DFT results

K7 P3 (P6_3/mmc) / DD-r²SCANH / smallest vertical gap relative to the band gap Eg, both from DD-r2SCANH 0.00 eV
Sr3Mo2Al3 (Cmcm) / DFT (r2SCAN) / maximum on-site magnetic moment 1.70 μ_B / μ_0M_s 0.00 T / absolute spin polarisation at the Fermi level 0.00 % / energy of the lowest non-ferromagnetic order relative to the ferromagnetic state -33 meV per magnetic atom